Computed values

Formula & Symmetry & Functional & Remark & Formation enthalpy [eV/atom] \\
\hline
GaAl$_{2}$N$_{3}$ & No. 186 & MACE-MPA-0+D3(BJ) (machine-learned potential) & - & -1.2 \\
HfMoSeTe$_{3}$ & No. 156 & rSCAN & doubtful: it includes the strain energy of another functional's geometry & -0.7 \\